{"compound": "reaction IrCp(CO)2(g) + 1/2 CH3CH(CH3)OH(g) → Ir(s) + CpH(g) + 1/2 CH3C(CH2)OH(g) + 2 CO(g)", "method": "RPBE//rev-vdW-DF2", "remark": "this method missed its lab check, putting depositions too far uphill", "electronic energy change of the reaction, ΔE [eV]": 1.80, "thermodynamic driving force as ΔG of reaction at 200 °C, each gas at 1 bar [eV]": 0.24, "thermodynamic driving force as ΔG of reaction at 300 °C, each gas at 1 bar [eV]": -0.05, "thermodynamic driving force as ΔG of reaction at 400 °C, each gas at 1 bar [eV]": -0.33}
{"compound": "regular O atom near the a-SiO2/a-InGaZnO4 interface", "system": "4.3 Å into the amorphous InGaZnO4 from interface 2, total charge +1, reaction: O-H → H on another O, sought towards the channel's middle", "method": "HSE06 + transition-state theory with a kT/h prefactor", "remark": "one path at one site in one model; not checked against measurements", "decadic logarithm of the forward rate constant in 1/s, corrected for zero-point energy, at 125 °C": 9.9, "decadic logarithm of the forward rate constant in 1/s, corrected for zero-point energy, at 400 °C": 11.3}